Computed values

Compound; Space group; Method; Result
Zn2Ga5Al2; P-1; r²SCAN; resistivity–mean free path product along the worst axis 9.99 ×10⁻¹⁶ Ω m²
ZrNi6Zn6; Immm; r²SCAN; resistivity–mean free path product along the worst axis 24.6 ×10⁻¹⁶ Ω m²
KP2Pd2; No. 12; r²SCAN; resistivity–mean free path product along the worst axis 604 ×10⁻¹⁶ Ω m²
Ba2Sb3Sr3; No. 193; r2SCAN+rVV10; "resistivity–mean free path product along the worst axis 508 ×10⁻¹⁶ Ω m²; spin polarisation of the current -11 %"
Y4Mg3Fe2; P2/m; r²SCAN; "resistivity–mean free path product along the worst axis 27.8 ×10⁻¹⁶ Ω m²; spin polarisation of the current 36 %"
CuHf3Pt2Zn3; No. 189; r²SCAN; resistivity–mean free path product along the worst axis 33.1 ×10⁻¹⁶ Ω m²
Ca2Rh3Ga5; Ibam; r²SCAN; resistivity–mean free path product along the worst axis 27.2 ×10⁻¹⁶ Ω m²
VNiRuIr; Pmmm; r²SCAN; resistivity–mean free path product along the worst axis 12.4 ×10⁻¹⁶ Ω m²